According to ωB97X-D3(BJ), the gas-phase ligand exchange MgCp2 + AlCl3 → MgCpCl + AlCpCl2 has a new Mg–Cl bond length in the first product of 2.19 Å, a Mayer bond order of the first product's new magnesium–chlorine bond of 0.96, a net atomic charge of Mg in the first product by Hirshfeld partitioning of 0.56 e, a r_Al–C (new bond in product 2) of 2.19 Å, a BO_Mayer(Al–C) of the new bond in product 2 of 2.18 and a Hirshfeld charge on Al in the second product of 0.46 e.